DFT results

Calculations on the Sc-Zr-Al compound ScZr2Al in #63 with r2SCAN meta-GGA yield a mean Bader basin volume (Sc) of 13.1 Å³, a mean Bader basin volume (Zr) of 22.4 Å³ and a mean Bader basin volume (Al) of 26.6 Å³. Calculations on yttrium manganese gallium carbide (YMn2GaC) in #63 with r2SCAN meta-GGA yield a resistivity times mean free path along worst axis of 70.5 ×10⁻¹⁶ Ω m².